CuIn₂PS₂ (I4̄m2)
functional: AFQMC on cohesion (against r²SCAN)
change in cohesive energy on going from DFT to auxiliary-field QMC: 0.07 eV/atom

SrSc₂F₈ (I4̄2m)
functional: AFQMC on cohesion (against r²SCAN)
change in cohesive energy on going from DFT to auxiliary-field QMC: -0.04 eV/atom

RbNaCdO₂ (C2/c)
functional: AFQMC on cohesion (against r²SCAN)
change in cohesive energy on going from DFT to auxiliary-field QMC: 0.00 eV/atom

chalcopyrite copper gallium telluride
functional: AFQMC on cohesion (against r²SCAN)
change in cohesive energy on going from DFT to auxiliary-field QMC: 0.05 eV/atom

RbSrBr₃ (Cmcm)
functional: AFQMC on cohesion (against r²SCAN+rVV10)
change in cohesive energy on going from DFT to auxiliary-field QMC: -0.07 eV/atom

potassium cyanamide (K₂CN₂) (C2/m)
functional: AFQMC on cohesion (against r²SCAN+rVV10)
change in cohesive energy on going from DFT to auxiliary-field QMC: -0.12 eV/atom

Ca3BN3 (P4/mmm)
functional: AFQMC on cohesion (against r²SCAN)
change in cohesive energy on going from DFT to auxiliary-field QMC: -0.20 eV/atom

cubic antiperovskite Ca₃AsN
functional: AFQMC on cohesion (against r²SCAN)
change in cohesive energy on going from DFT to auxiliary-field QMC: -0.25 eV/atom

TlAsO2 (Cc)
functional: AFQMC on cohesion (against r²SCAN)
change in cohesive energy on going from DFT to auxiliary-field QMC: 0.05 eV/atom

calcite-type scandium borate
functional: AFQMC on cohesion (against r²SCAN)
change in cohesive energy on going from DFT to auxiliary-field QMC: -0.05 eV/atom

pyrite-type magnesium peroxide
functional: AFQMC on cohesion (against r²SCAN)
change in cohesive energy on going from DFT to auxiliary-field QMC: -0.05 eV/atom

Al₂BiAs (I4̄2d)
functional: AFQMC on cohesion (against r²SCAN+rVV10)
change in cohesive energy on going from DFT to auxiliary-field QMC: -0.06 eV/atom

potassium thioantimonate (K₃SbS₄) (I4̄3m)
functional: AFQMC on cohesion (against r²SCAN)
change in cohesive energy on going from DFT to auxiliary-field QMC: 0.07 eV/atom

Ag2GaBSe4 (I-4)
functional: AFQMC on cohesion (against r²SCAN+rVV10)
change in cohesive energy on going from DFT to auxiliary-field QMC: -0.14 eV/atom

delafossite copper gallium oxide
functional: AFQMC on cohesion (against r²SCAN+rVV10)
change in cohesive energy on going from DFT to auxiliary-field QMC: -0.17 eV/atom

ZnIn₂SiN₄ (I4̄2m)
functional: AFQMC on cohesion (against r²SCAN)
change in cohesive energy on going from DFT to auxiliary-field QMC: 0.09 eV/atom